Simulation summary

crystal	system	method	remark	result
2H-molybdenum diselenide	Pd_Mo defect	DD-RSH-CAM	-	nearest-neighbor Pd-Se distance (charge state +1) 2.45 Å; palladium displacement from the lattice site in the +1 charge state 0.41 Å; nearest-neighbor Pd-Se distance (charge state 0) 2.41 Å; palladium displacement from the lattice site in the 0 charge state 0.58 Å; nearest-neighbor Pd-Se distance (charge state -1) 2.41 Å; palladium displacement from the lattice site in the -1 charge state 0.62 Å
single W atom adsorbed on Ru(0001) with 1/4 of the top-layer Ru atoms replaced by W	-	transition-state theory on PBEsol with r2SCAN+rVV10's prefactor	not checked against measurements; the added element's arrangement is assumed	per-path rate constant for hopping in the lowest-barrier direction at 25 °C 1.4e-06 s⁻¹; per-path rate constant for hopping in the lowest-barrier direction at 100 °C 0.0065 s⁻¹; per-path rate constant for hopping in the lowest-barrier direction at 250 °C 100 s⁻¹; per-path rate constant for hopping in the lowest-barrier direction at 400 °C 21000 s⁻¹
step H₂O* + I* → HI* + OH* on Mo(110) with a preadsorbed I coverage of 6.2 nm⁻²	1.12 nm² cell	optB88-vdW//rev-vdW-DF2	the same calculation in rev-vdW-DF2 missed its lab check on clean surfaces' barriers; the path may rise further; only an estimate, as no saddle converged	activation barrier from reactants adsorbed at infinite separation 1.03 eV; E_a,rev (from separately adsorbed products) 0.05 eV
bare GaN(10-10)	surface N atom (bonded to 3 Ga, and to Si of the adsorbate; 0.1 Å above the adsorbate-free surface's top heavy atom) beside reacted SiH3(NiPr2) (split into C6H16NSi (on Ga and N) and H (on Ga)), coverage 1.01 per nm²	PBEsol ΔSCF on r2SCAN+rVV10 geometries	its lab check passed, but had no case like this; other products may be lower	N 1s core-level binding energy (CLBE, from the surface's pre-adsorption vacuum level, aligned to one measured peak) 402.57 eV; N 1s binding energy shift relative to the substrate peak 0.49 eV